crystal & system & theory & remark & maximum Rh-Cl bond length within the adsorbate [Å] \\
\hline
RhCl2 on Al/Rh-terminated RhAl(110) with 6.9 preadsorbed Al(CH3) per nm² & supercell area of 1.01 nm² & rev-vdW-DF2 & an adsorbed state may be short-lived; only a state on top of the layer, and a chemisorbed one may have been missed & 2.26 \\